DFT results

crystal & space group & system & method & remark & result \\
\hline
TiAl3-type Pd₃In & - & Bi_{Pd} center (site 2 of 2), 1 of 24 replaced & PET-OMat-S (machine-learned potential) & - & ΔE_sub 1.02 eV \\
monoclinic Zr₂Ti₃Ni₂ & C2/m, #12 & Co_{Ni} center, 1 of 8 replaced & PET-OMat-S (machine-learned potential) & - & ΔE_sub 0.04 eV \\
tetragonal Ir₃Co & I4/mmm, #139 & - & HSE06 & doubtful: it includes the strain energy of another functional's geometry & E_form -0.07 eV atom⁻¹ \\
rhombohedral Sb₄Te₃ & R-3m, #166 & - & PBE0 & doubtful & calculated largest energy gap near the Fermi level 0.288 eV; calculated E_gap (HOMO-LUMO) 0.288 eV \\
hexagonal SrRh₆As₄ & P-6m2, #187 & neutral V_{Rh} center (11-fold site), 33 atoms per supercell, pure elements as reference & HSE06 & doubtful: it includes the strain energy of another functional's geometry & E_form 1.54 eV \\
rhombohedral InGaSTe & R3m, #160 & sheet, 1-layer slab & HSE06+D3 & - & energy of cleavage 0.20 J/m² \\
tetragonal Hf₃Ge₂ & P4/mbm, #127 & Mg_{Ge} center, 1 of 12 replaced & optB88-vdW & - & electronic density of states near the Fermi level (within about 0.4 eV) 0.708 states/eV per atom \\
rhombohedral CsAcS₂ (11-20) & R3m, #160 & 6.6 Å thick layer & HSE06 & - & mean distance to the closest neighbouring atom 2.978 Å; separation of the film's two opposite outermost atomic planes 5.048 Å; minimum nearest-neighbour distance 2.814 Å \\
hexagonal Ti₃Nb₃GeSi₂ & P-62m, #189 & - & HSE06 & - & C33 266.5 GPa; C44 113.0 GPa; Poisson's ratio (Voigt–Reuss–Hill average) 0.273; longitudinal sound velocity v_l (polycrystalline) 6.982 km s⁻¹; speed of sound (shear waves, polycrystal) 3.900 km s⁻¹; θ_D from elastic constants 514.2 K \\
L21 HfPd₂Sn (110) & - & 6.9 Å thick layer & r²SCAN+SOC & - & work function Φ 4.33 eV \\
monoclinic Mg₆ZnAl & C2/m, #12 & Ga_{Zn} center, 1 of 4 replaced & r2SCAN & - & electronic density of states near the Fermi level (within about 0.4 eV) 0.344 states/eV per atom \\
HfAs & Cmcm & (001) surface, 10.9 Å film & PBEsol & - & work function Φ 3.21 eV \\
rhombohedral Zr₅P₂S₄ & R-3m, #166 & - & r²SCAN-L & - & electronic density of states near the Fermi level (within about 0.4 eV) 0.376 states/eV per atom \\
cubic TiCoNiGa & F-43m, #216 & - & PBEsol & - & C12 182.5 GPa; C44 109.7 GPa; largest local spin magnetic moment μ_spin 0.144 μ_B; Poisson's ratio (Voigt–Reuss–Hill average) 0.371 \\
Mn2Co4PbSb & P4/mmm & - & OFR2 & - & calculated band-gap energy 0.00 eV \\
CaLa2As2 & P4/mbm & (100) surface, 4.0 Å film & r2SCAN & - & specific surface energy 1.23 J/m² \\